Simulation summary

2H-TaS2 (P63/mmc), sheet, 3 layers | PBE+D3(BJ) | density of states within about 0.2 eV of the Fermi level 0.740 states/eV per atom
cubic ordered AlAs0.75P0.25 (P-43m) | DFT-PBE | volume 22.9 Å³/atom
tetragonal WSi2 (I4/mmm), Ta substituting for W, 1 in 9 | DFT-PBE (remark: doubtful: it includes the strain energy of another functional's geometry) | substitution energy -0.28 eV
ordered Hf0.5Zr0.5Si, film, in (001) orientation,, ~12 Å thick, indexed on the ordered crystal's axes | DFT-PBE | density of states within about 0.2 eV of the Fermi level 0.598 states/eV per atom
tetragonal RbAlHf2O6 (P4/mmm) | SevenNet-l3i5+D3(BJ) (machine-learned potential) | volume 14.4 Å³/atom
rhombohedral BeZn3S3Se (R3m), (11-20) slab, 3.8 Å thick film | DFT-PBEsol | mean distance to the nearest neighbour 2.172 Å | distance between the film's outermost nuclei 2.653 Å | shortest distance between two atoms 2.001 Å
Mg2SnS3 (P-3m1), (10-10) surface, 13.1 Å film | r2SCAN+D3(BJ) | electron affinity 2.94 eV
rhombohedral PdIr (R-3m), (10-11) slab, 4.7 Å thick film | r2SCAN+SOC | density of states within about 0.2 eV of the Fermi level 1.316 states/eV per atom
orthorhombic ordered AuBr0.5I0.5 (Amm2), Te(Br) center, 1 in every 8 substituted | PBE+D3(BJ) | lattice constant a 3.899 Å | lattice constant b 6.897 Å | lattice constant c 8.239 Å | mean distance from the doped site to its 2 nearest neighbours 2.635 Å | change in volume per atom -0.753 %
Nb2CS2, Sb substituting for S in a sheet, 7.14% Sb | DFT-PBEsol | height between the outermost atoms 6.167 Å | mean distance from the doped site to its 3 nearest neighbours 2.902 Å | change in area per atom -0.115 %
monoclinic ordered CdS0.25Te0.25Se0.5 (Pm) | DFT (r2SCAN) | highest zone-centre vibration of the computed cell 260.2 cm⁻¹ | energy of mixing from Cd4SSe3 and Cd4STe3 in the Pmm2 structure 7.278 meV/atom
rocksalt yttrium monosulfide, (0 0 1) slab, 10.9 Å thick film | DFT (LDA) (remark: doubtful: it includes the strain energy of another functional's geometry) | surface energy 0.91 J/m2
NaInTe2 (I4/mcm) | PBEsol+D3(BJ) | calculated smallest direct gap 0.677 eV
TlAlPAs (Pm), (010) surface, 14.6 Å film | HSE06+D3(BJ) | electron affinity 4.16 eV
monoclinic WSTe (Pm), free-standing 2D crystal, 1 monolayer | vdW-DF-cx (remark: doubtful) | density of states within about 0.2 eV of the Fermi level 0.196 states/eV per atom
GaBAl2N2P2 (Pm) | PET-OMAD-S (machine-learned potential) | volume 13.2 Å³/atom
monoclinic ordered TiS0.25Se1.75 (Pm), As(Se) center (site 7 of 7), 1 in every 28 substituted | DFT (LDA) (remark: doubtful: it includes the strain energy of another functional's geometry) | substitution energy 1.17 eV
aluminum antimonide, (1 1 0) slab, 4.4 Å thick film | r2SCAN+rVV10 | ionization energy 5.36 eV; vs experimental value: ionisation energy = 5.22 eV (single crystal, (110) face, 2e+17 carriers per cm³, 300 K, p-type, photoemission threshold)
monoclinic SnPtS4 (P2/m), free-standing 2D crystal, 2 layers thick | PBE+D3(BJ) | ionization energy 6.08 eV
orthorhombic ordered TaW0.5Mo0.5Se4 (Pmm2), neutral V(Se) center (next to 2 Ta and 1 W), 24-atom supercell | LAK | density of states within about 0.4 eV of the Fermi level 0.304 states/eV per atom
Ga2AlSb3 (Imm2), (100) surface, 8.7 Å film | DFT (r2SCAN) | surface energy 0.59 J/m2
ScSb3SeTe5 (Cm), sheet, 1 layer | PBE+D3(BJ) | cleavage energy 0.46 J/m2
V2AlC MAX phase (P63/mmc), (10-10) surface, 10.1 Å film | DFT (r2SCAN) (remark: doubtful: it includes the strain energy of another functional's geometry) | surface energy 3.26 J/m2
monoclinic FeCo2Se4 (C2/m) | PET-OMat-S (machine-learned potential) | volume 16.9 Å³/atom
trigonal La3Sc2InN6 (P3m1), neutral Cu(i) center, 36-atom cell, chemical potentials of the pure elements | DFT-PBE | formation energy 2.20 eV
tetragonal CuZr2, (0 0 1) slab, 16.6 Å thick film | DFT (LDA) | density of states within about 0.2 eV of the Fermi level 1.302 states/eV per atom
Pd2HgTe3 (P-3m1) | optB88-vdW | volume 25.5 Å³/atom
indium antimonide, (1 1 0) slab, 9.3 Å thick film | DFT-PBEsol | ionization energy 4.60 eV; vs experimental value: ionisation energy = 4.77 eV (single crystal, (110) face, photoelectric threshold)
NbWS2Te2, sheet | DFT (r2SCAN) | lattice constant a 3.464 Å | lattice constant b 6.007 Å | height between the outermost atoms 3.359 Å
C16 Zr2Fe, neutral H(i) center, in the zirconium-rich limit, using a cell of 24 atoms | DFT-PBEsol | formation energy -0.56 eV
SrRuO3 (Cmcm), neutral O vacancy (5-fold site), 30-atom cell | DFT-PBE | density of states within about 0.4 eV of the Fermi level 0.676 states/eV per atom
cubic Sr3CdF8 (Pm-3m) | DFT-PBEsol | volume 15.2 Å³/atom